- low-density amorphous structure of InGaZnO₄ at 5.53 grams per cubic centimetre, Zn atom (bonded to 4 O; to 5 O without the defect; 3.81 Å from the defect) at an O vacancy (charge 0; the missing O was bonded to 2 In and 1 Ga; nearest metals In at 1.5 Å, In at 2.0 Å, Ga at 2.9 Å, Ga at 3.2 Å and In at 3.2 Å): HSE06 on r²SCAN geometries (remark: such values missed their lab check; a learned potential made the glass) QCC C_Q for Zn-67 -22.8 MHz